GGA-PBE run on Ga₂Al₃ (space group C2/m), -3.6% biaxial strain in the (001) plane, other dimensions held finished: mean distance to the nearest neighbour = 2.773 Å, shortest distance from Ga to its first shell of neighbours = 2.766 Å, longest distance from Ga to its first shell of neighbours = 2.951 Å
GGA-PBE run on CrBi₂S₂Te₂, two-dimensional (2D) nanosheet, +1.5% biaxial strain in its plane (remark: doubtful) finished: work function = 4.1 eV
HSE run on bismuth oxyselenide (space group I4/mmm) finished: calculated band gap = 1.2 eV
mBJ run on SnSrTi₂O₆ (space group Amm2) finished: calculated smallest direct gap = 2.117 eV
GGA-PBEsol run on Na₆S₅O (space group P31m), +2.4% biaxial strain in the (0001) plane finished: calculated band gap = 0.9 eV
PBE+U run on AgAuV2O4 (space group Ama2) finished: magnetic moment = 0.0 μB per atom
GGA-PBEsol run on Sc₂InN₃ (space group P-3m1), +1% biaxial strain in the (10-10) plane (remark: doubtful) finished: electron effective mass = 0.51 electron masses
GGA-PBEsol run on NaInGeF₆ (space group F-43m) finished: lowest optical phonon at the zone centre (negative if imaginary) = 50.78 cm⁻¹